compound, symmetry, functional, calculated energy gap [eV]
TiSi3O8, Immm, QSGW, 5.11